Within PBEsol, Nb5Sn [Cmmm, orthorhombic] is found to have a room-temperature resistivity of 44.8 micro-ohm cm.
NiGaSb [R-3m, rhombohedral] was studied in PBEsol, where its room-temperature resistivity equals 15.1 micro-ohm cm.
HfIr2In [I4/mmm] was studied in PBEsol, where its room-temperature resistivity equals 7.4 micro-ohm cm.
Cd4LaY [F-43m, cubic] (at the lattice parameters of Mg4LaY) was studied in PBEsol, where its room-temperature resistivity equals 72.9 micro-ohm cm.
Zr4C2AsSe [P-6m2, hexagonal] was studied in PBEsol, where its room-temperature resistivity equals 28.9 micro-ohm cm.
Within PBEsol, HfTaZrSi6 [P2, monoclinic] (at the lattice parameters of HfTaVSi6) is found to have a room-temperature resistivity of 11.1 micro-ohm cm.
HfAlB4 [P6/mmm] (1 + 1 superlattice) was studied in PBEsol, where its room-temperature resistivity equals 10.7 micro-ohm cm.
Ti3InB [Pm-3m, cubic] was studied in PBEsol, where its room-temperature resistivity equals 59.0 micro-ohm cm.
Within PBEsol, Pd2GeSi [Pmc21, orthorhombic] (at the lattice parameters of Ni2GeSi) is found to have a room-temperature resistivity of 8.4 micro-ohm cm.
Within PBEsol, MoNi2Cu [P4/mmm, tetragonal] is found to have a room-temperature resistivity of 9.6 micro-ohm cm.
AgZr2Sn [I4/mmm, tetragonal] was studied in PBEsol, where its room-temperature resistivity equals 30.5 micro-ohm cm.
Within PBEsol, Ca2RuZn3 [R-3m] is found to have a room-temperature resistivity of 38.2 micro-ohm cm.
HfWZr2C4 [Pmmm] (on the lattice of HfWTi2C4) was studied in PBEsol, where its room-temperature resistivity equals 19.0 micro-ohm cm.
NiCuIn4 [P4/mmm, tetragonal] was studied in r2SCAN, where its room-temperature resistivity equals 5.3 micro-ohm cm.
VW3CN3 [Amm2, orthorhombic] (at the lattice parameters of NbW3CN3) was studied in r2SCAN, where its room-temperature resistivity equals 28.5 micro-ohm cm.
ZrIr2Ga [P4/mmm, tetragonal] was studied in r2SCAN, where its room-temperature resistivity equals 11.4 micro-ohm cm.
Within r2SCAN, Ir5CuAl4 [P4/mmm, tetragonal] is found to have a room-temperature resistivity of 6.4 micro-ohm cm.
Within r2SCAN, NiSi2 [Fm-3m] is found to have a room-temperature resistivity of 11.5 micro-ohm cm. Measurements on it find a resistivity of 50 μΩ cm (approximate).
Within r2SCAN, LaYGaZn [F-43m] (on the lattice of LaYGaAl) is found to have a room-temperature resistivity of 53.1 micro-ohm cm.
MgAgTe2 [Amm2, orthorhombic] was studied in PBEsol, where its room-temperature resistivity equals 46.8 micro-ohm cm.
Within r2SCAN, TiNbMoGe [P4mm, tetragonal] is found to have a room-temperature resistivity of 29.0 micro-ohm cm.
ZrIr2In [P4/mmm, tetragonal] was studied in PBEsol, where its room-temperature resistivity equals 9.6 micro-ohm cm.
Au3Si [I4/mcm, tetragonal] (at the lattice parameters of Ir3Si) was studied in PBEsol, where its room-temperature resistivity equals 16.3 micro-ohm cm.
Within r2SCAN, ZrV3In2C2 [P3m1, trigonal] is found to have a room-temperature resistivity of 76.4 micro-ohm cm.